Simulation summary

ωB97X-D3(BJ) run on gaseous NbH2(SiHF2)Cp2 finished: μ = 5.25 D
ωB97X-D3(BJ) run on gaseous RhH(EtCp)(SH) finished: μ = 4.21 D
scalar-relativistic r2SCAN run on single gas-phase pair of neutral Lu and Ta atoms, lowest state found, a positive value means Ta is the positive end of the dipole finished: net electric dipole at a pair distance of 0.4 Å = -0.50 D, net electric dipole at a pair distance of 0.45 Å = -1.04 D, net electric dipole at a pair distance of 0.5 Å = 0.52 D, net electric dipole at a pair distance of 0.6 Å = 0.19 D, net electric dipole at a pair distance of 0.7 Å = -0.31 D, net electric dipole at a pair distance of 0.8 Å = 0.11 D
ωB97X-D3(BJ) run on gaseous triplet RuH(tmm)(SH)(CO)2, tmm: trimethylenemethane (remark: a species has a lower, rearranged form; a species is a high-lying triplet, not what would really form) finished: μ = 3.39 D